First-principles data

| Crystal | System | Theory | Remark | C_Q(¹¹⁵In) [MHz] | Asymmetry parameter η of the electric field gradient tensor |
|---|---|---|---|---|---|
| amorphous indium gallium zinc oxide with an atomic ratio of In:Ga:Zn = 3:2:1 | In atom (neighbours O at 2.05, 2.15, 2.35 and 2.47 Å; H at 1.69 Å; nearest metal Ga at 3.12 Å; 1.69 Å from the defect) at an O vacancy holding one H (charge -1; as H on metal; the missing O was bonded to 2 In and 2 Ga; nearest metals Ga at 1.6 Å, Ga at 1.7 Å, In at 2.5 Å, In at 2.9 Å and In at 3.5 Å) | r2SCAN meta-GGA | such values missed their lab check, which had only other elements; a learned potential made the glass; metals trap two of the electrons, and in HSE06 such forms are almost never as stable as charge +1; includes a lasting rearrangement of the glass | -463 | 0.81 |